Simulation summary

* Ni$_2$Si (100) surface (#129), 11.9 Å thick: DFT (LDA) density of states within about 0.2 eV of the Fermi level 0.383 states/eV per atom
* Y$_2$HfRh$_2$ (100) surface (#127), 13.9 Å thick: DFT (PBEsol) density of states within about 0.2 eV of the Fermi level 1.008 states/eV per atom